1. InGaPAs in Pmm2, -1.2% uniaxial strain along [001]: DFT-LDA elastic strain energy 0.746 meV atom⁻¹, stress along the uniaxial loading direction (positive for tension) -0.821 GPa